Calculated properties

## AgAuNi10 (C2/m)
DFT (PBEsol) results
formation energy from the elements: 0.11 eV/atom

## In2AlGaSbAs3 (Cm)
rev-vdW-DF2 results
formation energy from the elements: -0.22 eV/atom

## In2B5Sb7 (R3m)
DFT (PBEsol) results
formation energy from the elements: 0.35 eV/atom

## In4LiI5 (R-3m)
HSE06 hybrid DFT results
formation energy from the elements: -0.72 eV/atom

## Rh3ZnGa2 (P4/mmm)
r2SCAN meta-GGA results
formation energy from the elements: -0.70 eV/atom

## Ca2Al3SnGe4 (Cm)
DFT-LDA results
remark: doubtful: it includes the strain energy of another functional's geometry
formation energy from the elements: -0.38 eV/atom

## NiGa2Al6 (P-62m)
r2SCAN meta-GGA results
formation energy from the elements: -0.16 eV/atom

## Ge4SeTe3 (Cmmm)
r2SCAN meta-GGA results
formation energy from the elements: -0.02 eV/atom

## Ta4Nb5 (P-3m1)
rSCAN results
remark: doubtful: it includes the strain energy of another functional's geometry
formation energy from the elements: 0.00 eV/atom

## TaVC2 (Pmmn)
DFT-LDA results
remark: doubtful: it includes the strain energy of another functional's geometry
formation energy from the elements: -0.54 eV/atom

## TaTiFe4 (F-43m)
r2SCAN+rVV10 results
remark: doubtful
formation energy from the elements: -0.15 eV/atom

## Mg5TaO6 (C2/m)
r2SCAN+rVV10 results
remark: doubtful: a missing or small moment may come from starting with too little spin, or none
formation energy from the elements: -2.46 eV/atom

## TiVB4 (P6/mmm)
PET-MAD-S 1.6 (machine-learned potential) results
formation energy from the elements: -0.97 eV/atom

## Cu4SnP10 (R3m)
PET-OMat-S (machine-learned potential) results
formation energy from the elements: -0.14 eV/atom

## B20 ReSi
MS1 results
formation energy from the elements: -0.15 eV/atom
measured: formation enthalpy -52.7 kJ/mol (298 K)

## RbK2NaBr4 (P2/m)
HSE06 hybrid DFT results
formation energy from the elements: -1.86 eV/atom